Computed values

| compound | symmetry | functional | result |
|---|---|---|---|
| Ag₂ZnSiS₄ | Pmn2₁ | PET-OMat-S+D3(BJ) (machine-learned potential) | Hill-averaged shear modulus GH 20.43 GPa; Young's modulus E in the Hill approximation 55.61 GPa; maximum zone-centre vibrational frequency of the computational cell 527.1 1/cm; Hill-averaged Poisson ratio 0.361; longitudinal sound speed in the polycrystalline material 4.593 km s⁻¹; polycrystalline shear wave velocity 2.141 km s⁻¹ |
| NiAs-type magnesium telluride | P6₃/mmc | r2SCAN meta-GGA | Hill-averaged shear modulus GH 24.13 GPa; Young's modulus E in the Hill approximation 62.38 GPa; second-order elastic constant C11 85.48 GPa; second-order elastic constant C12 37.65 GPa; second-order elastic constant C13 26.24 GPa; second-order elastic constant C33 100.7 GPa |
| Ta₃Nb₃B₈ | P1̄ | PET-MAD-S 1.6 (machine-learned potential) | Hill-averaged shear modulus GH 193.7 GPa; Young's modulus E in the Hill approximation 453.4 GPa; maximum zone-centre vibrational frequency of the computational cell 752.1 1/cm; energy of mixing ΔE_mix (reference states: Ta₃B₄ and Nb₃B₄, both in space group Immm) 1.436 meV/atom; Hill-averaged Poisson ratio 0.170; longitudinal sound speed in the polycrystalline material 6.861 km s⁻¹ |
| Sc4PdGa3 | P4/mmm | PET-OMat-S (machine-learned potential) | Hill-averaged shear modulus GH 33.58 GPa; Young's modulus E in the Hill approximation 88.79 GPa; second-order elastic constant C11 105.5 GPa; second-order elastic constant C12 77.87 GPa; second-order elastic constant C13 72.74 GPa; second-order elastic constant C33 94.18 GPa |